First-principles data

| crystal | case | functional | remark | H binding energy relative to interstitial H 5.8 Å into a-InGaZnO4, positive if bound, E_F at the VBM of a-InGaZnO4 [eV] | energy to release H to an interstitial site 5.8 Å into amorphous InGaZnO4, Fermi level at mid-gap of amorphous InGaZnO4 [eV] | binding energy (positive if bound) relative to interstitial H 5.8 Å into the amorphous InGaZnO4, Fermi level at the CBM of amorphous InGaZnO4 [eV] |
|---|---|---|---|---|---|---|
| an O vacancy with added H near the interface of amorphous HfO2 on amorphous InGaZnO4 | 2.4 Å into the amorphous InGaZnO4 from interface 1 | DFT-HSE06 | one site in one model; includes a wider rearrangement of the stack; a lower structure may be missing; the passivant doesn't stay bonded at the defect; its depth differs with its charge; not checked against measurements | 0.08 | 0.08 | 0.08 |